Calculated properties

According to ωB97M-V//r2SCAN+rVV10 with a CCSD(T) cluster correction, the etch step (*O)3Si(OH) + HF(g) + HF(g) → (*O)3SiF + HF(g) + H2O(g) (HF replacing OH, with a second HF as the proton's relay) on amorphous SiO2 with 4.1 OH per nm² (at a site where one Si atom starts bonded to O at 1.59, O at 1.61, O at 1.64, O at 1.65 Å, 1.45 nm² cell) (remark: r2SCAN+rVV10 missed its lab check on barriers; one patch of a glass that a learned potential made; one site of one small amorphous model; the surface is metastable, as it has a lower form) has an activation barrier (from the adsorbed state) of 1.38 eV, a transition-state energy (relative to the separated reactants) of 0.14 eV, a reverse barrier (from the adsorbed products) of 1.06 eV and an overall barrier (largest rise from any state to a later one, desorption included) of 1.38 eV.
According to RPBE//r2SCAN+rVV10, the etch step (*N)SiCl3 + HCl(g) → *NH + SiCl4(g) (HCl breaking the last Si-N back bond; once the site has reacted with 2 HCl) on β-Si3N4(0001) (Cl: 6.0 nm⁻², NH: 6.0 nm⁻²) (1.50 nm² surface cell) (remark: r2SCAN+rVV10 missed its lab check on barriers; includes the strain of a crowded layer) has an activation barrier (from the adsorbed state) of 1.70 eV, a transition-state energy (relative to the separated reactants) of 1.76 eV, a reverse barrier (from the adsorbed products) of 3.52 eV and an overall barrier (largest rise from any state to a later one, desorption included) of 1.76 eV.
At the HSE06-D3(BJ)//r2SCAN+rVV10 level, the reaction O-H* + AlEt3 → O-AlEt2* + C2H6 (first ligand exchange) on hydroxylated m-ZrO2(-111) surface with 4.5 nm⁻² of bridging OH (1.33 nm² supercell) (remark: r2SCAN+rVV10 missed its lab check on barriers) shows an activation barrier (from the adsorbed state) of 0.54 eV, a transition-state energy (relative to the separated reactants) of -1.86 eV and a reverse barrier (from the adsorbed products) of 2.04 eV.
According to RPBE//r2SCAN+rVV10, the reaction AsH2* → AsH* + H* (decomposition of an adsorbed fragment; the group's H moves to a surface Ge atom that is two bonds from its site, and its As atom bonds to a surface Ge atom that is two bonds from its site) at the two atoms of one dimer (Ge-AsH2 and Ge-H) on otherwise unpassivated Si(001)-(2×1) with Ge in the topmost layer (2.36 nm² surface cell) (remark: r2SCAN+rVV10 missed its lab check on barriers; a bare dimer is flat rather than buckled in some state; a spin crossing wasn't calculated; a state with two lone dangling bonds may have a lower, spin-polarized form; its electronic state is in doubt) has an activation barrier of 1.02 eV and a reverse barrier of 0.65 eV.
At the RPBE//r2SCAN+rVV10 level, the reaction CH2* → CH* + H* (decomposition of an adsorbed fragment; the group's H moves to a surface Ge atom that is two bonds from its site) bridging the two atoms of one dimer (Ge and Ge) on otherwise clean Ge(001)-(2×1) surface (2.56 nm² surface cell) (remark: r2SCAN+rVV10 missed its lab check on barriers; other bonds change too; the surface rearranged as it relaxed) shows an activation barrier (from the start of the path) of 2.49 eV and a reverse barrier of 0.74 eV.
At the RPBE//r2SCAN+rVV10 level, the reaction P(SiH3)3(g) → P(SiH3)2* + SiH3* (dissociative adsorption; P(SiH3)2 goes to the Si adatom and SiH3 to the Si rest atom) at an adatom and the nearest rest atom (bare Si and bare Si) on clean Si(111)-2×2 adatom surface (1.54 nm² surface cell) (remark: r2SCAN+rVV10 missed its lab check on barriers; a spin crossing wasn't calculated; the surface has already gained unpaired spins) shows an activation barrier (from the adsorbed state) of -0.27 eV and an overall barrier (largest rise from any state to a later one) of 0.26 eV.
At the ωB97M-V//r2SCAN+rVV10 level, the reaction InCH3(g) + H* → InH(CH3)* (insertion in a surface bond) at a surface Al atom on AlN(0001):H (three out of four top-layer atoms carry H, 1.00 nm² simulation cell) (remark: not checked against measurements; a lower path may exist) shows an activation barrier (from the adsorbed state) of 1.85 eV and a transition-state energy (relative to the separated reactants) of -0.77 eV.
According to r2SCAN+rVV10, the etch step *GeF2 + *O + HF(g) + H2O(g) → *GeF2-F + *O-H + H2O(g) (HF splitting its H-F bond over GeF2 and O, with H2O as the proton's relay) on fluorinated rutile GeO2(110), with 5.6 terminal F and 5.6 bridging F per nm² (at a site with one Ge that starts bonded to O at 1.84, O at 1.84, O at 1.86, O at 1.86, F at 1.92 and F at 1.92 Å, 1.07 nm² cell) (remark: not checked against measurements; other bonds change too; sensitive to the slab's thickness; the products lie above the transition state; the saddle covers only part of the step) has an activation barrier (from the adsorbed state) of 0.40 eV, a transition-state energy (relative to the separated reactants) of -0.54 eV and an overall barrier (largest rise from any state to a later one, desorption included) of 2.22 eV.